Simulation summary

Q: What does r2SCAN give for a Zn atom (bonded to 4 O; 4.00 Å from the defect) at an O vacancy (charge 0; the missing O was bonded to 2 In and 1 Ga; nearest metals Ga at 1.2 Å, In at 1.8 Å, In at 2.6 Å, Ga at 3.3 Å and Zn at 3.6 Å) in low-density amorphous InGaZnO4 (5.53 g/cm³) (remark: not checked against measurements; a learned potential made the glass; with the core hole its sign may differ)?
A: The initial-state zinc 1s core-electron binding energy minus its mean value in the film without defects is -0.09 eV and the initial-state zinc 1s core-electron binding energy minus that of the same atom without the defect is 0.07 eV.